{"compound": "LiAg3Ru2O6", "space_group": "C2/m", "method": "r2SCAN", "rms displacement along one axis at 298 K (Li) [Å]": 0.121, "rms displacement along one axis at 298 K (Ag) [Å]": 0.092, "rms displacement along one axis at 298 K (Ru) [Å]": 0.067, "rms displacement along one axis at 298 K (O) [Å]": 0.082}
{"compound": "ZnMnAlS4", "space_group": "Imma", "method": "r2SCAN", "rms displacement along one axis at 298 K (Zn) [Å]": 0.097, "rms displacement along one axis at 298 K (Mn) [Å]": 0.088, "rms displacement along one axis at 298 K (Al) [Å]": 0.094, "rms displacement along one axis at 298 K (S) [Å]": 0.090}
{"compound": "MgHgSi2As4", "space_group": "I-4", "method": "r2SCAN", "rms displacement along one axis at 298 K (Mg) [Å]": 0.119, "rms displacement along one axis at 298 K (Hg) [Å]": 0.141, "rms displacement along one axis at 298 K (Si) [Å]": 0.091, "rms displacement along one axis at 298 K (As) [Å]": 0.098}
{"compound": "LaMg2Ni", "space_group": "Cmcm", "method": "r2SCAN", "rms displacement along one axis at 298 K (La) [Å]": 0.110, "rms displacement along one axis at 298 K (Mg) [Å]": 0.109, "rms displacement along one axis at 298 K (Ni) [Å]": 0.123}
{"compound": "Sr6N2Te3", "space_group": "R-3c", "method": "r2SCAN+rVV10", "rms displacement along one axis at 298 K (Sr) [Å]": 0.103, "rms displacement along one axis at 298 K (N) [Å]": 0.096, "rms displacement along one axis at 298 K (Te) [Å]": 0.101}
{"compound": "RhPTe", "space_group": "Pbca", "method": "r2SCAN", "rms displacement along one axis at 298 K (Rh) [Å]": 0.057, "rms displacement along one axis at 298 K (P) [Å]": 0.064, "rms displacement along one axis at 298 K (Te) [Å]": 0.061}
{"compound": "SrCaZnBi2", "space_group": "Cmc21", "method": "r2SCAN+rVV10", "rms displacement along one axis at 298 K (Sr) [Å]": 0.131, "rms displacement along one axis at 298 K (Ca) [Å]": 0.111, "rms displacement along one axis at 298 K (Zn) [Å]": 0.125, "rms displacement along one axis at 298 K (Bi) [Å]": 0.106}
{"compound": "YTaO4", "space_group": "P2_1/c", "method": "r2SCAN", "rms displacement along one axis at 298 K (Y) [Å]": 0.073, "rms displacement along one axis at 298 K (Ta) [Å]": 0.060, "rms displacement along one axis at 298 K (O) [Å]": 0.081}
{"compound": "Ca2NbWO6", "space_group": "P2_1/c", "method": "r2SCAN+U", "rms displacement along one axis at 298 K (Ca) [Å]": 0.085, "rms displacement along one axis at 298 K (Nb) [Å]": 0.056, "rms displacement along one axis at 298 K (W) [Å]": 0.053, "rms displacement along one axis at 298 K (O) [Å]": 0.083}
{"compound": "K2HfF6", "space_group": "C2/c", "method": "r2SCAN", "rms displacement along one axis at 298 K (K) [Å]": 0.126, "rms displacement along one axis at 298 K (Hf) [Å]": 0.083, "rms displacement along one axis at 298 K (F) [Å]": 0.126}
{"compound": "RbCr3O8", "space_group": "C2/m", "method": "r2SCAN+U", "rms displacement along one axis at 298 K (Rb) [Å]": 0.152, "rms displacement along one axis at 298 K (Cr) [Å]": 0.091, "rms displacement along one axis at 298 K (O) [Å]": 0.126}
{"compound": "CsGa3", "space_group": "I-4m2", "method": "r2SCAN", "rms displacement along one axis at 298 K (Cs) [Å]": 0.124, "rms displacement along one axis at 298 K (Ga) [Å]": 0.107}
{"compound": "TiO(IO3)2", "space_group": "Cmc2_1", "method": "r2SCAN+rVV10", "rms displacement along one axis at 298 K (Ti) [Å]": 0.076, "rms displacement along one axis at 298 K (I) [Å]": 0.089, "rms displacement along one axis at 298 K (O) [Å]": 0.113}
{"compound": "SrBPO5", "space_group": "P3_121", "method": "r2SCAN", "rms displacement along one axis at 298 K (Sr) [Å]": 0.086, "rms displacement along one axis at 298 K (B) [Å]": 0.077, "rms displacement along one axis at 298 K (P) [Å]": 0.068, "rms displacement along one axis at 298 K (O) [Å]": 0.098}
{"compound": "1T-ZrS2", "method": "r2SCAN+rVV10", "rms displacement along one axis at 298 K (Zr) [Å]": 0.104, "rms displacement along one axis at 298 K (S) [Å]": 0.098}
{"compound": "CaLa2S4", "space_group": "I-42d", "method": "r2SCAN", "rms displacement along one axis at 298 K (Ca) [Å]": 0.111, "rms displacement along one axis at 298 K (La) [Å]": 0.085, "rms displacement along one axis at 298 K (S) [Å]": 0.093}
{"compound": "LiBaP", "space_group": "P6_3/mmc", "method": "r2SCAN+rVV10", "rms displacement along one axis at 298 K (Li) [Å]": 0.133, "rms displacement along one axis at 298 K (Ba) [Å]": 0.106, "rms displacement along one axis at 298 K (P) [Å]": 0.100}
{"compound": "DyNiB4", "space_group": "I4/mmm", "method": "r2SCAN", "rms displacement along one axis at 298 K (Dy) [Å]": 0.061, "rms displacement along one axis at 298 K (Ni) [Å]": 0.057, "rms displacement along one axis at 298 K (B) [Å]": 0.064}
{"compound": "AlF3", "space_group": "Cmcm", "method": "r2SCAN", "rms displacement along one axis at 298 K (Al) [Å]": 0.064, "rms displacement along one axis at 298 K (F) [Å]": 0.090}
{"compound": "Sr11Ir4O24", "space_group": "I4_1/a", "method": "r2SCAN", "rms displacement along one axis at 298 K (Sr) [Å]": 0.095, "rms displacement along one axis at 298 K (Ir) [Å]": 0.065, "rms displacement along one axis at 298 K (O) [Å]": 0.100}
{"compound": "Li2NiO3", "space_group": "C2/m", "method": "r2SCAN+U", "rms displacement along one axis at 298 K (Li) [Å]": 0.105, "rms displacement along one axis at 298 K (Ni) [Å]": 0.051, "rms displacement along one axis at 298 K (O) [Å]": 0.067}
{"compound": "ilmenite CoMnO3", "method": "r2SCAN+U", "rms displacement along one axis at 298 K (Co) [Å]": 0.066, "rms displacement along one axis at 298 K (Mn) [Å]": 0.054, "rms displacement along one axis at 298 K (O) [Å]": 0.068}
{"compound": "BaNd2MnS5", "space_group": "I4/mcm", "method": "r2SCAN", "rms displacement along one axis at 298 K (Ba) [Å]": 0.113, "rms displacement along one axis at 298 K (Nd) [Å]": 0.088, "rms displacement along one axis at 298 K (Mn) [Å]": 0.094, "rms displacement along one axis at 298 K (S) [Å]": 0.106}
{"compound": "SrTiTeO6", "space_group": "P-31c", "method": "r2SCAN", "rms displacement along one axis at 298 K (Sr) [Å]": 0.092, "rms displacement along one axis at 298 K (Ti) [Å]": 0.083, "rms displacement along one axis at 298 K (Te) [Å]": 0.069, "rms displacement along one axis at 298 K (O) [Å]": 0.091}